## WSTe, sheet, two layers, parallel, S over W
LDA results
remark: doubtful
WF: 3.16 eV

## BiIn4 [#164]
PBEsol results
remark: doubtful: differences from other cells or methods may come from unequal k-meshes, smearings or other settings
volume: 26.9 Å3/atom

## ordered AgAl0.5Ga0.5O2 [#166], 2 + 2 superlattice
PBEsol results
me*: 0.45 m₀

## ordered CdSi0.5Ge0.5N2 [#82], 1 + 1 superlattice
PBEsol+D3(BJ) results
me*: 0.21 m₀

## BaGaNiPd [#11], 2 + 2 superlattice
r2SCAN results
formation energy: -0.51 eV per atom

## CdS3Se3Zn5 [#146], 1 + 1 superlattice
PET-OMAD-S (machine-learned potential) results
formation energy: -0.70 eV per atom

## As2LaO2YZn2 [#11], 2 + 2 superlattice
HSE06 results
calculated E_gap: 1.61 eV

## BeMg2SSe2 [Imm2]
CAM-B3LYP results
calculated E_gap: 6.75 eV

## Al [#63]
WC results
electronic density of states near the Fermi level (within about 0.4 eV): 0.410 states/eV per atom

## PtRuV2 [#47], 4 + 4 superlattice
PBEsol results
formation energy: -0.33 eV per atom

## D03 TaW3
OFR2 results
remark: doubtful: it includes the strain energy of another functional's geometry
formation energy: -0.09 eV per atom

## Cr2Rh [Fd-3m]
PET-OMat-S (machine-learned potential) results
formation energy: -0.02 eV per atom

## FMoSe2 [#166]
PBEsol results
volume: 18.2 Å3/atom

## Au3Mo2Pd3 [#47], 1 + 1 superlattice
PBEsol results
average nearest-neighbor distance around Pd (CN = 12): 2.788 angstrom

## GaNiSc [#74]
r2SCAN results
volume: 15.0 Å3/atom

## inverse Heusler Fe2GaNi
MS-PBEl results
electronic density of states near the Fermi level (within about 0.4 eV): 0.511 states/eV per atom
spin polarization near EF: -9.92 %
max. atomic spin moment ms: 2.744 μ_B

## YS2 [Immm]
r2SCAN results
calculated E_gap: 1.68 eV

## AuNiSn4 [#123]
PBEsol results
formation energy: -0.18 eV per atom

## PdNiGe [P4/nmm]
PET-OMat-S (machine-learned potential) results
volume: 13.8 Å3/atom

## Hf2ZrScNb4 [Cmm2], 2 + 2 superlattice
HSE06 results
volume: 20.5 Å3/atom

## SnZr [#63]
MACE-MPA-0 (machine-learned potential) results
formation energy: -0.46 eV per atom

## CsAlBiH [P3m1]
PBEsol results
me*: 0.06 m₀

## CdInSi2Sr4 [#25], 2 + 2 superlattice
PBEsol results
reflectance (589 nm): 43.53 %
589 nm refractive index: 2.823
extinction coefficient k at 589 nm: 2.320
193 nm refractive index: 0.962
extinction coefficient k at 193 nm: 1.624

## LuY [#164], 2 + 2 superlattice
SevenNet-0 (machine-learned potential) results
remark: doubtful: it relaxed to a cell whose proportions differ from the given one's by over 8%
VRH shear modulus G: 9.22 GPa
Young's modulus (Voigt–Reuss–Hill average): 25.89 GPa
ν_VRH: 0.403
longitudinal wave velocity of the polycrystalline aggregate: 2.845 km s⁻¹
polycrystalline transverse sound velocity: 1.146 km s⁻¹
ΘD (elastic): 122.8 K